Calculations on NaTlMn2I8 (#147) with r2SCAN+U+rVV10 yield an electric field gradient V_zz at Na of -0.32 ×10²¹ V/m², an asymmetry parameter of the electric field gradient at Na of 0.00, an unsigned quadrupole coupling constant (QCC) of Na of 0.795 MHz, a highest ν_NQR(Na) of 0.398 MHz, an electric field gradient V_zz at Tl of 1.56 ×10²¹ V/m² and an asymmetry parameter of the electric field gradient at Tl of 0.00.
Calculations on LaNiRhSi2 (#129) with DFT-r2SCAN yield an atomic volume of 17 Å^3/atom.